Computed values

Q: What does phonons at Γ and the response to a field (r2SCAN) give for corundum-type In2O3?
A: The static permittivity, as AMSET was given it is 12.1 and the polar phonon's effective energy is 67 meV.